DFT results

polar o-HfO2 with 6.25% of the cations replaced by Al and 1.56% of the O sites left vacant as compensation, (111) epitaxial film, 0% biaxial strain, alloy modeled by one Hf30Al2O63 SQS by PBEsol (remark: not checked against measurements) → calculated bandgap (counting any defect levels) 3.8 eV
wurtzite Zn0.67Mg0.33O with Li on 4.17% of the cation sites and compensating vacancies on 2.08% of the O sites, stress-free, one quasi-random Zn30Mg16Li2O47 cell by HSE06 (remark: this method missed its lab check) → calculated bandgap (counting any defect levels) 3.2 eV
Pca2₁ HfO2, (001) thin film, -1% epitaxial strain, lowest unconstrained path found for ferroelectric switching of 32 f.u. by HSE06 on r2SCAN+rVV10 geometries → calculated bandgap (at the transition state) 6.2 eV
anatase cell of 8 TiO2 units with 4 Al and 4 Ta occupying Ti positions, most stable of the configurations tested, unstressed P2/c structure by HSE06 on r2SCAN+rVV10 geometries (remark: not checked against measurements) → calculated bandgap 5.6 eV
8-formula-unit SrTiO3 perovskite supercell with 4 La substituted for Sr and 4 Ga for Ti, space group P1, single quasi-random configuration, relaxed stress-free cell by DD-PBE0 on r2SCAN+rVV10 geometries (remark: not checked against measurements) → calculated bandgap 4.2 eV
anatase TiO2 with 1 Pb for Ti and 1 O vacancy in 12 formula units, lowest arrangement found, stress-free, space group P1 by DD-PBE0 on r2SCAN+rVV10 geometries (remark: not checked against measurements; the anatase cell is partly reconstructed) → calculated bandgap 4.0 eV
Si-doped m-Hf0.5Zr0.5O2 (P21/c), 6.25 cat% Si, ε_xx = ε_yy = -3% referred to the polar phase's (111) plane, this phase's own lowest-energy orientation, one SQS realization, Hf15Zr15Si2O64 by HSE06 on r2SCAN+rVV10 geometries (remark: not checked against measurements; the monoclinic phase is strongly distorted) → calculated bandgap (counting any defect levels) 5.7 eV
Gd/Nb co-substituted HfO2 (monoclinic, P21/c) with cation fractions of 6.25% and 6.25%, respectively, cell and ions relaxed to zero stress, single Hf28Gd2Nb2O64 SQS cell by r2SCAN (remark: not checked against measurements; 4f levels left out) → calculated bandgap (counting any defect levels) 3.4 eV
polar o-ZrO2 with 9.38% of the cations replaced by Pb and 4.69% of the O sites left vacant as compensation, zero stress, single Zr29Pb3O61 SQS, lowest-energy unconstrained switching path found, 32 f.u. reversed by HSE06 on r2SCAN+rVV10 geometries → calculated bandgap (at the transition state) 3.9 eV
polar orthorhombic (space group No. 29) ZrO2 with Ce on 12.5% of cation sites, the dopants arranged to fill adjacent cation planes normal to c in turn, Zr28Ce4O64 cell at zero stress, most favorable ferroelectric switching path found without constraints in 32 formula units by HSE06 on r2SCAN+rVV10 geometries → calculated bandgap (at the transition state) 3.9 eV
wurtzite GaN with Mg on 12.5% of the cation sites and Ge on 12.5% of the cation sites, stress-free, one quasi-random Ga36Mg6Ge6N48 cell by HSE06 (remark: this method missed its lab check) → calculated bandgap (counting any defect levels) 2.6 eV
m-phase Hf0.5Zr0.5O2 (P21/c), uncompensated V_O site fraction 1.56%, cell and ions relaxed to zero stress, single Hf16Zr16O63 SQS cell by HSE06 on r2SCAN+rVV10 geometries (remark: not checked against measurements) → calculated bandgap (counting any defect levels) 2.4 eV
wurtzite Ga0.75Sc0.25N doped with 8.33% Y on the cation sites, cell and ions relaxed to zero stress, single Ga32Sc12Y4N48 SQS cell by HSE06 on r2SCAN+rVV10 geometries (remark: this method missed its lab check) → calculated bandgap (counting any defect levels) 3.5 eV
antipolar orthorhombic (Pbca) ZrO2 with Y on 12.5% of the cation sites and Mo on 6.25% of the cation sites, stress-free, one quasi-random Zr26Y4Mo2O64 cell by HSE06 on r2SCAN+rVV10 geometries (remark: not checked against measurements) → calculated bandgap (counting any defect levels) 3.1 eV
Y-doped rutile TiO2 with 2 Y replacing Ti and 1 O vacancy per 8 formula units, min-energy config. found, (110) film, 0% biaxial strain, SG Imm2 by DD-PBE0 on r2SCAN+rVV10 geometries (remark: not checked against measurements; for one orientation of the dopants) → calculated bandgap 4.3 eV
antipolar o-Hf0.5Zr0.5O2 (Pbca) containing 12.5% Al and 6.25% Ti on a cation basis plus compensating V_O on 3.12% of the O sublattice, cell and ions relaxed to zero stress, single Hf13Zr13Al4Ti2O62 SQS cell by HSE06 on r2SCAN+rVV10 geometries (remark: not checked against measurements) → calculated bandgap (counting any defect levels) 4.4 eV
Y-doped zinc-blende GaN (8.33% of cations replaced), cell and ions relaxed to zero stress, single Ga44Y4N48 SQS cell by r2SCAN+rVV10 (remark: the same calculation in HSE06 missed its lab check) → calculated bandgap (counting any defect levels) 2.2 eV
Sr-doped, O-deficient tetragonal Hf0.5Zr0.5O2 (P42/nmc) with Sr on 6.25% of cation sites and compensating vacancies on 3.12% of O sites, cell and ions relaxed to zero stress, single Hf15Zr15Sr2O62 SQS cell by LDA (remark: not checked against measurements; the tetragonal cell is distorted, and is tetragonal only on average) → calculated bandgap (counting any defect levels) 3.9 eV
AlN (wurtzite), Mg content 25% and Ta content 12.5% of cation sites, (0001) epitaxial film, -2% biaxial strain, alloy modeled by one Al30Mg12Ta6N48 SQS by HSE06 on r2SCAN+rVV10 geometries (remark: this method missed its lab check) → calculated bandgap (counting any defect levels) 2.6 eV
Y-doped, O-deficient tetragonal HfO2 (P42/nmc) with Y on 6.25% of cation sites and compensating vacancies on 1.56% of O sites, ε_xx = ε_yy = 0% referred to the polar phase's (111) plane, this phase's own lowest-energy orientation, one SQS realization, Hf30Y2O63 by r2SCAN (remark: not checked against measurements; the tetragonal cell is distorted, and is tetragonal only on average) → calculated bandgap (counting any defect levels) 5.0 eV
neodymium- and fluorine-doped TiO2 anatase (1 Nd in place of titanium and 1 F in place of oxygen in 8 formula units), most stable of the configurations tested, unstressed, monoclinic Cm by DD-PBE0 on r2SCAN+rVV10 geometries (remark: not checked against measurements; its symmetry isn't settled; 4f levels left out) → calculated bandgap 3.7 eV
RP-structured Ca3Hf2O7, (001) film at 0% biaxial strain, space group Cmc21 by DD-PBE0 on r2SCAN+rVV10 geometries (remark: not checked against measurements) → calculated bandgap 6.8 eV
orthorhombic antipolar Hf0.5Zr0.5O2 (space group No. 61, Pbca) containing lutetium on 12.5% of its cation sites and charge-balancing oxygen vacancies on 3.12% of its O sites, cell and ions relaxed to zero stress, single Hf14Zr14Lu4O62 SQS cell by HSE06 on r2SCAN+rVV10 geometries (remark: not checked against measurements) → calculated bandgap (counting any defect levels) 5.3 eV
wurtzite AlN:O with 6.25% anion-site substitution and 2.08% of cation sites vacant for charge compensation, (0001) film, biaxial misfit strain +1%, Al47N45O3 computational cell by r2SCAN (remark: the same calculation in HSE06 missed its lab check) → calculated bandgap (counting any defect levels) 3.8 eV
Ga-doped rutile TiO2 with 2 Ga replacing Ti and 2 interstitial H per 8 formula units, space group P1, fully optimized lattice, most stable atomic arrangement found by LDA (remark: not checked against measurements) → calculated bandgap 2.5 eV
layered hexagonal GaN doped with 8.33 cat% La, held flat, film constrained in plane to the (0001) net of the wurtzite phase, equibiaxial strain -2%, alloy modeled by one Ga44La4N48 SQS by PBEsol (remark: the same calculation in HSE06 missed its lab check) → calculated bandgap (counting any defect levels) 1.1 eV
MgO:Be (rock salt, 1 Be_Mg in 16 f.u.), monoclinic Cm-phase film, (001) orientation, biaxial strain of -1% by HSE06 on r2SCAN+rVV10 geometries (remark: not checked against measurements) → calculated bandgap 6.7 eV
polar orthorhombic (Pca21) HfO2 with Fe on 6.25% of the cation sites and compensating vacancies on 1.56% of the O sites, stress-free, one quasi-random Hf30Fe2O63 cell by HSE06 (remark: not checked against measurements) → calculated bandgap (counting any defect levels) 3.7 eV
Al/Ta co-substituted HfO2 (monoclinic, P21/c) with cation fractions of 3.12% and 3.12%, respectively, cell and ions relaxed to zero stress, single Hf30AlTaO64 SQS cell by r2SCAN+rVV10 (remark: not checked against measurements) → calculated bandgap (counting any defect levels) 4.1 eV
antipolar orthorhombic (Pbca) Hf0.5Zr0.5O2 with La on 6.25% of the cation sites and compensating vacancies on 1.56% of the O sites, clamped to the polar phase's (001) plane at +3% biaxial strain, in its own lowest orientation, one quasi-random Hf15Zr15La2O63 cell by HSE06 on r2SCAN+rVV10 geometries (remark: not checked against measurements) → calculated bandgap (counting any defect levels) 5.3 eV
polar o-HfO2 with 6.25% of the cations replaced by Eu and 1.56% of the O sites left vacant as compensation, cell and ions relaxed to zero stress, single Hf30Eu2O63 SQS cell by r2SCAN (remark: not checked against measurements; 4f levels left out) → calculated bandgap (counting any defect levels) 3.9 eV
polar o-HfO2 with 6.25% of the cations replaced by Co and 3.12% of the O sites left vacant as compensation, cell and ions relaxed to zero stress, single Hf30Co2O62 SQS cell by LDA (remark: not checked against measurements) → calculated bandgap (counting any defect levels) 0.3 eV